DFT results

* amorphous InGaZnO4 (cooled at 3 K/ps), Ga atom (bonded to 6 O; 4.00 Å from the defect) at an O vacancy (charge +2; the missing O was bonded to 2 In, 1 Ga and 1 Zn; nearest metals In at 2.0 Å, Zn at 2.1 Å, Ga at 2.3 Å, In at 2.8 Å and In at 2.8 Å): r²SCAN (remark: such values missed their lab check; a learned potential made the glass; includes a lasting rearrangement of the glass) C_Q(⁷¹Ga) -14.0 MHz, η_Q 0.42